Computed values

Rb2UBr6 [Fm-3m, cubic], ε_biax = +1.5% in the (001) plane / PBEsol+SOC (remark: doubtful) / mean density of states in a window of roughly ±0.2 eV centred on EF: 0.700 states/eV per atom
SnHg3S4 [Amm2, orthorhombic] / SevenNet-0 (machine-learned potential) / volume: 29 Å^3/atom
Al6PSb5 [Pmmm, orthorhombic] / r²SCAN / a: 3.205 Å / b: 7.241 Å / unit cell dimension c: 10.87 Å / density ρ: 5.278 g/cm^3 / average nearest-neighbor distance: 2.863 Å / shortest P–neighbor distance in the first coordination shell: 2.611 Å
Sb7O5F11 [C2] / r²SCAN (remark: doubtful: it includes the strain energy of another functional's geometry) / E_form: -2.1 eV/atom
SnZnTe2 [P3m1, trigonal] / BEEF-vdW / volume: 37 Å^3/atom
Ag2SiSe3 [Cc] / mBJ / theoretical Eg (direct): 2.032 eV
paramontroseite VO2, ε_biax = -0.8% in the (010) plane / SOGGA11 / mean density of states in a window of roughly ±0.4 eV centred on EF: 0.581 states/eV per atom / electron spin polarization in an energy window around EF: 78.18 % / highest spin magnetic moment among all atomic sites: 0.980 μB
CrBr2 [C2/m, monoclinic] / evGW0@r2SCAN / theoretical VBM–CBM gap: 3.8 eV
SmB5C [P4mm, tetragonal], ε_biax = +0.5% in the (001) plane / SCAN+rVV10 / volume: 10 Å^3/atom
CoNi2 [C2/m, monoclinic], uniaxial strain ε = -1% along [010] / vdW-DF2 / mean density of states in a window of roughly ±0.2 eV centred on EF: 1.052 states/eV per atom / electron spin polarization in an energy window around EF: -70.95 % / highest spin magnetic moment among all atomic sites: 1.592 μB
La2CoIr3B4C2 [P4_2/mcm, tetragonal] / BEEF-vdW (remark: doubtful: it includes the strain energy of another functional's geometry) / energy relative to the C222 ordering: -0.276 meV/atom
zeta-MnZn13 / vdW-DF-cx / theoretical VBM–CBM gap: 0.0 eV